formula	symmetry	system	method	gap between the layers (at 9.4% tensile strain) [Å]	gap between the layers (at 10% tensile strain) [Å]	gap between the layers (at 11.2% tensile strain) [Å]	gap between the layers (at 12.5% tensile strain) [Å]	gap between the layers (at 15% tensile strain) [Å]	gap between the layers (at 17.5% tensile strain) [Å]
SnS2	P-3m1	1T polytype, in tension along [0001], other stresses relaxed	r2SCAN+rVV10	3.569	3.606	3.679	3.754	3.904	4.054